MACE-MPA-0 (machine-learned potential) gives rhombohedral Pb4Sr4S4Te3Se [#160] a bulk elastic modulus of 37 GPa.
PBEsol gives rhombohedral AuRbCsCl [#160] a bulk elastic modulus of 13 GPa.
PBEsol predicts that monoclinic ordered Al1.5In0.5O3 [#12] has a bulk elastic modulus of 176 GPa.
PET-OMAD-S (machine-learned potential) predicts that monoclinic Pb7MgSe8 [#12] has a bulk elastic modulus of 48 GPa.
PET-OMAD-S (machine-learned potential) predicts that tetragonal W4Ta5 [#139] has a bulk elastic modulus of 220 GPa.
PBEsol gives HfNb2Sn [P21/m] a bulk elastic modulus of 148 GPa.
PBEsol gives rhombohedral Al5Ni2Rh2Ir [#160] a bulk elastic modulus of 201 GPa.
PET-MAD-S 1.6 (machine-learned potential) predicts that orthorhombic GaAlZn4Hf10 [#65] has a bulk elastic modulus of 107 GPa.
rVV10 predicts that Sb2SSe2 [R3m] has a bulk elastic modulus of 40 GPa.
PET-MAD-S 1.6 (machine-learned potential) predicts that CsAcCl4 [Fd-3m] has a bulk elastic modulus of 26 GPa.
HSE06 predicts that rhombohedral Rh4As4Te3Se [#146] has a bulk elastic modulus of 139 GPa.
SevenNet-0 (machine-learned potential) predicts that monoclinic Cu2Ir4ZrHf5 [#12] (remark: doubtful: it relaxed to a cell whose proportions differ from the given one's by over 8%) has a bulk elastic modulus of 158 GPa.
EAM (force field) predicts that FeCo3Pd2 [P-3m1] has a bulk elastic modulus of 173 GPa.
r²SCAN gives cubic Zn3BeSe4 [#215] a bulk elastic modulus of 69 GPa.
PET-MAD-S 1.6 (machine-learned potential) predicts that tetragonal Al2Ag5 [#139] has a bulk elastic modulus of 85 GPa.
PET-OMat-S (machine-learned potential) predicts that Fe5CoPt4 [Pmmm] has a bulk elastic modulus of 161 GPa.